Calculated properties

formula	space group	method	E_form [eV atom⁻¹]
C13H9BrN4	Cc	r²SCAN+rVV10	0.1
Y2AuSn	P2_1/m	DFT (r2SCAN)	-0.9
Rb2CoI4	P2_1/m	r²SCAN+U+rVV10	-1.1
Na3Sc2ZrO6	C2/m	DFT (r2SCAN)	-2.9
Pr4O4S3	Amm2	DFT (r2SCAN)	-3.0
Cs2SrInSb2	Ibam	r²SCAN+rVV10	-0.7
Pa3Ni4Si4	Immm	DFT (r2SCAN)	-0.8
PbHg4F10	I4/m	DFT (r2SCAN)	-1.8
Sc3Hf3FeBi2	P-62m	DFT (r2SCAN)	-0.4
TiAg4Zn5	P4/mmm	DFT (r2SCAN)	-0.1
NaTlSrF6	P-31c	DFT (r2SCAN)	-3.0
TlAg(SeO3)2	C2/c	DFT (r2SCAN)	-0.7
Ni5(Se2O5)2(HSeO3)2Cl4	C2/c	r²SCAN+U	-1.0
CsPbMgCl6	P312	r²SCAN+rVV10	-1.7
C13H10N2O3	P-1	r²SCAN+rVV10	-0.1
AgSe3I	Pmna	r²SCAN+rVV10	-0.1